At the r2SCAN ΔSCF level, a Ga atom (with a share of the trapped electrons; neighbours O at 1.92, 1.92 and 1.99 Å; nearest metal In at 2.72 Å; 2.61 Å from the defect) at interstitial H (charge -1; as a hydroxyl; nearest metals Ga at 2.3 Å, Ga at 2.4 Å, In at 2.5 Å, Ga at 2.6 Å and In at 2.9 Å) in amorphous indium gallium zinc oxide with an atomic ratio of In:Ga:Zn = 1:2:1 (remark: not checked against measurements; a learned potential made the glass; metals trap two of the electrons, and in HSE06 such forms are almost never as stable as charge +1; includes a lasting rearrangement of the glass; without the cell's charged background, about 0.2 eV higher per unit of positive charge) shows a Ga 2p core-level shift (CLS) from the mean Ga binding energy in the pristine film of -0.03 eV. According to r2SCAN ΔSCF, a Ga atom (neighbours O at 1.85, 1.90, 2.04, 2.30 and 2.32 Å; H at 1.62 Å; nearest metal In at 2.96 Å; 1.62 Å from the defect) at interstitial H (charge -1; as H on metal; nearest metals Ga at 1.6 Å, In at 2.1 Å, Ga at 2.8 Å, Ga at 2.8 Å and Ga at 2.8 Å) in non-crystalline In-Ga oxide of metal composition In:Ga = 1:2 (remark: not checked against measurements; a learned potential made the glass; usually not the lowest form at this charge; without the cell's charged background, about 0.2 eV higher per unit of positive charge) has a Ga 2p core-level shift (CLS) from the mean Ga binding energy in the pristine film of -0.20 eV.